Simulation summary

At the HSE06 level, a (110) slab of Ti-Nb-Mo compound TiNb2Mo (space group Fm-3m) (11.3 Å thin film) (remark: doubtful) shows a density of states within about 0.2 eV of the Fermi energy of 1.107 states/eV per atom.

At the r2SCAN+rVV10 level, Ga2SiSe (space group I-42d) shows a computed minimum direct band gap of 1.537 eV.

At the HSE06 level, a (11-20) slab of Mg-Ir-Pt-Al compound Mg4IrPtAl2 (space group P-6m2) (8.6 Å thin film) (remark: doubtful: it includes the strain energy of another functional's geometry) shows a surface energy γ of 1.39 J/m2.

According to r2SCAN+rVV10, As_{Ge} (site 1 of 3) in zirconium titanium nickel germanide (ZrTiNi2Ge4) (space group P4mm) (1 out of 16) has a ΔE_sub of -0.41 eV.

At the HSE06 level, V_{Fe}^0 (13-fold site) in Fe6Ge2P (space group P-62m) (27-atom supercell, referenced to the pure elements) (remark: doubtful: it includes the strain energy of another functional's geometry) shows a formation enthalpy of 0.47 eV.

According to PBEsol, Ba8Pd4TeS3 (space group C2/m) has an energy relative to the composition-weighted average of Ba2PdS and Ba2PdTe in their Imma forms of 13.12 meV per atom.

At the PBEsol+DMFT level, Be substituting for Ir (site 1 of 2) in FeIr3 (space group P4/mmm) (1 in 24) shows a max. long-lived d moment (PM state) of 0.906 μ_B and a maximum equal-time d-shell moment of 2.070 μ_B.

According to PET-OMAD-S (machine-learned potential), the Ta-Mo-Zn-Ga compound Ta4Mo2Zn3Ga (space group Amm2) has a bulk modulus of 199 GPa.

According to r2SCAN0, Pb substituting for In in InSn2Br5 (space group Fmmm) (1 in 4) (remark: doubtful) has a cell spin magnetic moment of 1 μ_B.

According to SCAN, V_{Rh}^0 (5-fold site) in Ca-Rh-Pt-Sn compound Ca2Rh3PtSn4 (space group P-4m2) (30-atom supercell, referenced to the pure elements) (remark: doubtful: it includes the strain energy of another functional's geometry) has a formation enthalpy of 1.23 eV.

At the PBEsol level, Sr2NiH5 (space group I4mm) shows an elastic tensor component C33 of 103.6 GPa, an elastic tensor component C44 of 26.50 GPa, a Hill-averaged Poisson ratio of 0.241, an aggregate compressional wave velocity V_P of 4.634 km/s, a polycrystalline transverse sound velocity of 2.708 km/s and a θ_D from the mean sound velocity of 385.7 K.

At the PBEsol level, Mo_{Pt}^0 in Mo-Co-Pt-Al compound Mo3Co2PtAl2 (space group Pm) (32-site supercell) (remark: doubtful) shows a cell spin magnetic moment of 0.594 μ_B.

At the HSE06 level, Ge_{Si} (site 2 of 2) in SiO2 (space group Cc) (1 out of 16) (remark: doubtful: it includes the strain energy of another functional's geometry) shows a ΔE_sub of 3.89 eV.

According to r2SCAN, Na_{Al} in Pt-Al compound Pt3Al (space group P4/mbm) (1 out of 8) has a ΔE_sub of 2.83 eV.

According to optB88-vdW, Mg_{Nb} in cubic Laves phase NbCr2 (1 out of 8) has a ΔE_sub of 0.61 eV.

At the LDA level, a (100) slab of Sr-Ir-Pd-Ga compound SrIrPdGa2 (space group P4/nmm) (4.3 Å thin film) (remark: doubtful) shows a density of states within about 0.2 eV of the Fermi energy of 0.516 states/eV per atom.

According to PBEsol, a (100) slab of strontium gallium antimonide (SrGaSb) (space group Pnma) (12.1 Å thin film) has a surface energy γ of 0.80 J/m2.

According to r2SCAN, a (10-10) slab of Sr-Pt-Sn compound Sr2PtSn6 (space group P-3m1) (11.6 Å thin film) has a nearest-neighbor distance averaged over all atoms of 2.892 angstrom, a slab thickness between the outermost nuclei of 9.775 angstrom and a minimum interatomic distance of 2.668 angstrom.

At the PBEsol level, La_{Sr} in strontium palladium silver silicide (SrPdAgSi2) (space group I-4m2) (1 out of 5) shows a ΔE_sub of -0.94 eV.

At the PBEsol level, tantalum germanide (TaGe2) (space group Fmmm) shows a density of states within about 0.4 eV of the Fermi energy of 0.279 states/eV per atom.

At the mBEEF level, Sc2ZrNiCu2Al3 (space group Amm2) shows a density of states within about 0.4 eV of the Fermi energy of 0.640 states/eV per atom.

According to PBEsol, a neutral N interstitial in Ag4BiSb (space group F-43m) (24-atom cell, from the pure elements) has a formation enthalpy of 2.29 eV.

At the PBEsol+DMFT level, the (10-10) surface of FePt2 (space group P-62m) (12.7 Å film) shows a max. long-lived d moment (PM state) of 2.929 μ_B and a maximum equal-time d-shell moment of 3.054 μ_B.

According to r2SCAN, W substituting for Zn in ZnMoO4 (space group P2/c) (1 in 4) (remark: doubtful) has a ΔE_sub of 0.51 eV.

According to PBEsol, a slab cut parallel to the (110) plane of yttrium silicide (YSi2) (around 8 angstroms thick, outermost yttrium swapped out for lanthanum) has a work function Φ of 3.42 eV.

According to PBEsol, the Ti-Co-Ni compound Ti6CoNi5 (space group C2/m) has an atomic volume of 13.3 Å³ per atom.

According to PBEsol, V_{Sr}^0 in strontium platinum silicide (SrPt3Si2) (space group P63/mmc) (36-atom supercell, referenced to the pure elements) has a formation enthalpy of 3.98 eV.

According to PBEsol, Co_{Ag}^0 (next to 2 Co and 6 Sn) in Co-Ag-Cu-Sn compound CoAg2CuSn4 (space group P2/m) (32-site supercell) has a density of states within about 0.4 eV of the Fermi energy of 0.547 states/eV per atom.

According to SevenNet-0 (machine-learned potential), the Ti-W-Ru compound Ti3WRu4 (space group R-3m) has a polycrystalline shear modulus in the Voigt-Reuss-Hill approximation of 47.91 GPa, a Young's modulus (Voigt–Reuss–Hill average) of 134.4 GPa, an elastic tensor component C11 of 302.9 GPa, an elastic tensor component C12 of 203.9 GPa, an elastic tensor component C13 of 191.7 GPa and an elastic tensor component C33 of 292.2 GPa.

At the PBEsol level, Pt_{Si} in wurtz-stannite Cu2CdSiS4 (1 out of 4) shows a ΔE_sub of 2.84 eV.

At the HSE06 level, Ar_{i}^0 in barium tin sulfide (Ba5SnS6) (space group C2/m) (36-site supercell) shows a maximum host-atom displacement Δr_max of 0.413 angstrom.

According to HSE06, a slab cut parallel to the (100) plane of zirconium tantalum carbide (Zr3Ta2C5) (around 14 Å thick, {211} surface in the parent cubic setting, substitutional Al on the outermost Ta sites) has a computed band gap E_g of 0.00 eV.